Calculated properties

Formula	Symmetry	Method	Remark	Mixing energy relative to MoO2 and WO2 in the Fm-3m structure [meV atom⁻¹]
molybdenum tungsten oxide (Mo3WO8)	Pm-3m, cubic	optB88-vdW	doubtful: the cell and its end members may not have kept one structure	-10.88
MoW3O8	Pm-3m	r2SCAN	doubtful: the cell and its end members may not have kept one structure	-222.2
MoWO4	P4/mmm	PBEsol	doubtful: the cell and its end members may not have kept one structure	-58.58